Within HSE, PbBiAsO5 [P-1, No. 2] is found to have a cell volume per atom of 16.8 A^3/atom.